DFT results

At the r2SCAN level, an H atom (of a hydroxyl; nearest O at 0.971 and 1.97 Å; its O has Zn at 2.07 Å (which has 5 O), In at 2.30 Å (5 O)) at interstitial H (charge -1; as a hydroxyl; nearest metals Zn at 2.4 Å, Ga at 2.4 Å, Zn at 2.5 Å, In at 2.7 Å and In at 2.8 Å) in amorphous InGaZnO4 (a-InGaZnO4) (remark: such values missed their lab check, which had only other elements; a learned potential made the glass; metals trap two of the electrons, and in HSE06 such forms are almost never as stable as charge +1) shows a ²H QCC (C_Q) of 0.275 MHz and an asymmetry parameter of the nuclear quadrupole interaction of 0.04.